First-principles data

When P21/c ZrO2 with 6.25% of the cations replaced by Tb, charge-balanced by O vacancies at 1.56% site concentration (stress-free, one quasi-random Zr30Tb2O63 cell) is calculated with r2SCAN+rVV10, the mean BEC of Tb is 3.96 e, the mean BEC of Zr is 5.27 e and the mean BEC of O is -2.63 e.